Simulation summary

A sheet of TiSn4S8Se2 (space group C2/m) (2 layers) was studied in TM, where its E_vac − E_CBM equals 5.7 eV.
Within r2SCAN meta-GGA, a (1 0 0) slab of SrYSe2F (space group P4/nmm) (8.1 Å slab) is found to have an E_vac − E_CBM of 3.7 eV.
Within r2SCAN meta-GGA, a (10-10) slab of KYTe2 (space group R-3m) (5.1 Å slab) is found to have an E_vac − E_CBM of 3.1 eV.
Within HSE06 hybrid DFT, a sheet of Mo3S2SeTe3 (space group Cm) (1L) (remark: doubtful) is found to have an E_vac − E_CBM of 4.1 eV.